DFT results

* BeZn3Se4 (space group I-42m): DFT (PBEsol) E_form -0.69 eV per atom